DFT results

α-cristobalite SiO2(101) slab bearing 4.9 single silanols (≡Si-OH) per square nanometer of surface, band of the O-H stretch of weakly hydrogen-bonded OH bonded to Si (the higher in wavenumber of 2 such; 2 modes per cell) at the reacting site before the step O-H* + RuCp2 → O-Ru(C5H5)* + CpH, in-plane cell area of 1.6 nm²
functional: r²SCAN+rVV10
remark: such values missed their lab check in r2SCAN+rVV10; rough for a hydrogen-bonded group
fundamental frequency in the Morse oscillator model: 3582 cm⁻¹